{"compound": "IrLi6KO6", "space_group": "R-3m", "system": "neutral O self-interstitial (O_{i}), supercell size: 28 atoms, reference: pure elements", "method": "r²SCAN+D3(BJ)-ATM", "remark": "doubtful: it includes the strain energy of another functional's geometry", "energy of formation [eV]": 0.8}
{"compound": "Zn4YMg", "space_group": "P6/mmm", "system": "neutral Mg self-interstitial (Mg_{i}), supercell size: 36 atoms, reference: pure elements", "method": "SCAN", "remark": "doubtful: it includes the strain energy of another functional's geometry", "energy of formation [eV]": 1.0}
{"compound": "IrB", "space_group": "P63/mmc", "system": "neutral missing Ir atom (V_{Ir}), 32-atom supercell, Ir-rich conditions", "method": "SevenNet-l3i5 (machine-learned potential)", "remark": "doubtful: it relaxed to a cell whose proportions differ from the given one's by over 8%", "energy of formation [eV]": -0.8}
{"compound": "BiCuPd14", "space_group": "Amm2", "system": "neutral missing Pd atom (V_{Pd}) (site 4 of 7), supercell size: 32 atoms, reference: pure elements", "method": "BEEF-vdW", "remark": "doubtful: it includes the strain energy of another functional's geometry", "energy of formation [eV]": 1.0}
{"compound": "SnGe2STe2", "space_group": "P3m1", "system": "neutral missing Sn atom (V_{Sn}), supercell size: 24 atoms, reference: pure elements", "method": "TPSS", "energy of formation [eV]": 1.0}
{"compound": "Al5Ga3P5As3", "space_group": "Cm", "system": "neutral missing P atom (V_{P}) (site 4 of 5), supercell size: 32 atoms, reference: pure elements", "method": "MACE-MPA-0 (machine-learned potential)", "energy of formation [eV]": 3.5}
{"compound": "Ag3Ca4Ge", "space_group": "R-3m", "system": "neutral missing Ca atom (V_{Ca}) (8-fold site), supercell size: 32 atoms, reference: pure elements", "method": "MACE-MPA-0 (machine-learned potential)", "energy of formation [eV]": 1.5}
{"compound": "ZrS2Br2", "system": "neutral missing S atom (V_{S}) (site 2 of 2) in a sheet, supercell size: 30 atoms, reference: pure elements", "method": "HSE06", "energy of formation [eV]": 0.3}
{"compound": "AlInPSb", "space_group": "P3m1", "system": "neutral Al self-interstitial (Al_{i}), supercell size: 36 atoms, reference: pure elements", "method": "r²SCAN", "energy of formation [eV]": 2.1}
{"compound": "GaIn2PSb2", "space_group": "P3m1", "system": "neutral P on the In site (P_{In}) (next to 3 P and 1 Sb), supercell size: 24 atoms, reference: pure elements", "method": "HSE06", "remark": "doubtful: it includes the strain energy of another functional's geometry", "energy of formation [eV]": 2.7}
{"compound": "MoWNbS6", "space_group": "P3m1", "system": "neutral Nb on the Mo site (Nb_{Mo}), supercell size: 36 atoms, reference: pure elements", "method": "SOGGA", "remark": "doubtful: it includes the strain energy of another functional's geometry", "energy of formation [eV]": -0.6}
{"compound": "Pt2IrMn", "space_group": "P4/mmm", "system": "neutral Mn on the Pt site (Mn_{Pt}), supercell size: 32 atoms, reference: pure elements", "method": "SevenNet-0 (machine-learned potential)", "energy of formation [eV]": -0.1}